First-principles data

HSE06 ΔSCF on r2SCAN geometries predicts that Te_Sb-Ga_Sb in gallium antimonide (charge -1, atom: Sb with 4 Ga at 2.64 to 2.69 Å, 4.3 Å from the defect) (remark: such values missed their lab check, which had only other elements; one k-point can split like atoms by about 0.3 eV) has a core-level Sb 3d binding-energy shift (relative to the perfect crystal) of -0.32 eV.
r2SCAN+rVV10 gives the band of the bend of OH bonded to Al (mixed with the antisymmetric Al-O stretch of OH bonded to three Al; the lower in wavenumber of 2 such; one mode per cell) at the reacting site before the step O-H* + HfCl4 → O-HfCl3* + HCl on amorphous Al2O3 with a surface OH density of 7.2 nm⁻² (1.1 nm² cell) (remark: not checked against measurements; one small patch, and a learned potential made the glass; other bonds also changed, which the equation doesn't show; less sure, as it couples to atoms that were held) an infrared intensity (per cell, field normal to the surface) of 64 km/mol.
r2SCAN+rVV10 gives an N atom (in a molecule with no bond to the surface; bonded to H and 2 Si) of intact adsorbed SiMe3(NHSiMe3) on bare MgO (100) substrate (coverage 0.71 per nm²) a bond length N-H of 1.01 Å, a bond length N-Si of 1.74 Å and a height above the adsorbate-free surface's top heavy atom of 4.8 Å.
ωB97M-V/C-PCM//B3LYP-D4 gives aqueous H2O2–HCl oxidation of the Si–H bond of Si(GeH3)3–H as a molecular model of SiGe (3 further explicit waters, etchant at 1 mol/L, its parts already together, one-step oxidation) (remark: this method missed its lab check; probably too high, as this functional overestimates saddles with a long O-O bond) a Gibbs energy barrier at 25 °C (largest rise from the reactants or any minimum reached first) of 140.1 kJ/mol and a log10 of the Eyring rate per bond in s⁻¹ (25 °C, 1 mol/L of preassociated etchant) of -11.8.